Ag2ZnSiTe4 (I-4, no. 82) by r2SCAN+rVV10 → bulk modulus B0 50 GPa
Co3AlSi5 (Imm2) by r²SCAN → magnetic moment 0.00 Bohr magnetons per atom
CdTi(BO3)2 (R-3, no. 148) by HSE → atomic volume 10.1 Å³/atom
Pt-Cu compound Pt7Cu5 (C2/m, no. 12), (131)-oriented surface by r2SCAN+rVV10 → workfunction 5.45 eV
NaCl-type ZrAs by anisotropic Eliashberg theory in r2SCAN → anisotropic Eliashberg Tc with the r2SCAN functional (incl. SOC correction, if any) 7.9 K
SrV2O5 (strontium vanadium oxide) (Pmmn, no. 59), temperature: 600 by Boltzmann equation in r2SCAN+U (remark: without scattering by spins) → average lattice thermal conductivity at 600 K from the Boltzmann transport equation with r2SCAN+U 3.75 W m⁻¹ K⁻¹, r2SCAN+U BTE phonon thermal conductivity κph in the direction of poorest heat conduction at 600 K 2.38 W m⁻¹ K⁻¹, κL,max/κL,min at 600 K from the r²SCAN+U phonon BTE 2.11
Pd3Pb2Te (palladium lead telluride) (Cmcm, no. 63) by r²SCAN → magnetic moment 0.00 Bohr magnetons per atom
Ni2AlP (P21/c) by r²SCAN → ωp,mid/ωp,max (principal values) 0.85, solar-weighted absorptance of a planar surface 47 %, visible light transmittance of a film 200 nm thick 0.00 %, plasmonic quality factor −ε1/ε2 at 555 nm 0.00, reflectance at 555 nm 50 %, 555 nm reflectivity contrast between light polarizations 9 points
ScPdSi (scandium palladium silicide) (Pnma, no. 62), (100)-oriented surface by r²SCAN → workfunction 2.74 eV
CaAg2GeS4 (P-42m) by r²SCAN → magnetic moment 0.00 Bohr magnetons per atom
Mg4CuIn (C2/c) by r²SCAN → E_f -0.09 eV atom⁻¹
GaPSe2S2 (C2) by HSEsol → magnetic moment 0.00 Bohr magnetons per atom